First-principles data

a Si dangling bond (backed by two O and one Si) with added F near the interface of SiO2 on Si(111) (1.4 Å into the a-SiO2 from interface 1) was studied in r2SCAN (remark: one site in one model; the site was built around H, so may be tight; a lower structure may be missing; not checked against measurements), where its energy released on trapping interstitial fluorine from 7.5 Å inside the silicon (positive if bound, Fermi energy at the silicon valence band top) equals 3.37 eV, its energy released on capture of an interstitial F atom from 7.5 Å inside the Si with the Fermi level midway between the VBM and CBM of Si equals 4.07 eV and its binding energy relative to interstitial F at a depth of 7.5 Å in the Si (positive if bound) with the Fermi level at the Si conduction band minimum equals 4.09 eV.